At the r2SCAN level, KMnS₂ (No. 2) shows a ρ of 2.54 g/cm³, an energy relative to the most stable decomposition products of 8 meV/atom and an atomization energy per atom of 3.69 eV atom⁻¹.

At the r2SCAN level, La₃InN₂ (No. 194) shows a ρ of 6.63 g/cm³, an energy relative to the most stable decomposition products of 85 meV/atom, an atomization energy per atom of 5.13 eV atom⁻¹ and an electronic density of states at the Fermi level N(EF) of 0.51 per eV per atom.

According to r2SCAN+rVV10, ordered Cd₀.₇₅Zn₀.₂₅O (No. 155) has a ρ of 5.32 g/cm³, an energy relative to the most stable decomposition products of 212 meV/atom and an atomization energy per atom of 3.32 eV atom⁻¹.

At the r2SCAN level, LaRu₃RhAs₁₂ (No. 148) shows a ρ of 7.68 g/cm³ and an atomization energy per atom of 4.30 eV atom⁻¹.

At the PBEsol level, BaNi2B2 (Cmcm) shows a ρ of 5.83 g/cm³, an energy relative to the most stable decomposition products of -7 meV/atom and an electronic density of states at the Fermi level N(EF) of 0.50 per eV per atom.

According to r2SCAN, Fe₅Pt₃ (No. 65) has a ρ of 13.22 g/cm³, an energy relative to the most stable decomposition products of 32 meV/atom, an atomization energy per atom of 5.29 eV atom⁻¹ and an electronic density of states at the Fermi level N(EF) of 0.55 per eV per atom.

At the r2SCAN level, takedaite (tricalcium diborate) shows a ρ of 3.13 g/cm³, an energy relative to the most stable decomposition products of -52 meV/atom and an atomization energy per atom of 6.39 eV atom⁻¹. In experiments on it, the density is 3.11 g/cm³ (takedaite, calculated from cell, X-ray).

At the r2SCAN level, NdTm₃S₆ (No. 11) shows a ρ of 6.12 g/cm³ and an energy relative to the most stable decomposition products of -9 meV/atom.

At the r2SCAN level, Ta₈Pt₂C₇ (No. 164) shows a ρ of 15.43 g/cm³, an energy relative to the most stable decomposition products of 57 meV/atom, an atomization energy per atom of 8.20 eV atom⁻¹ and an electronic density of states at the Fermi level N(EF) of 0.39 per eV per atom.

According to r2SCAN+U+rVV10, Ni4TiGeRe4Te2O28 (P312) has a ρ of 5.89 g/cm³ and an energy relative to the most stable decomposition products of 26 meV/atom.

According to HSE06, SrLaPrCo₂ThO₈ (No. 28) has a ρ of 7.17 g/cm³ and an energy relative to the most stable decomposition products of 38 meV/atom.

According to r2SCAN, silicon ditelluride (SiTe₂) (No. 122) has a ρ of 2.27 g/cm³, an energy relative to the most stable decomposition products of 35 meV/atom and an atomization energy per atom of 3.14 eV atom⁻¹. When SiTe2 (phase not stated) is measured, the density is 4.39 g/cm³.

According to r2SCAN, bismuth orthoborate (BiBO₃) (No. 167) has a ρ of 6.82 g/cm³, an energy relative to the most stable decomposition products of 17 meV/atom and an atomization energy per atom of 5.37 eV atom⁻¹.

At the r2SCAN level, Ga₂Th₂O₇ (No. 227) shows a ρ of 8.49 g/cm³, an energy relative to the most stable decomposition products of 265 meV/atom and an atomization energy per atom of 6.34 eV atom⁻¹.

At the r2SCAN level, hexagonal bismuth(III) phosphate (No. 152) shows a ρ of 5.51 g/cm³, an energy relative to the most stable decomposition products of 10 meV/atom and an atomization energy per atom of 4.92 eV atom⁻¹. Measurements on it find a density of 5.534 g/cm³ (ximengite, X-ray).

At the r2SCAN+rVV10 level, BaTm2Se4 (Pnma) shows a ρ of 6.77 g/cm³ and an energy relative to the most stable decomposition products of -70 meV/atom.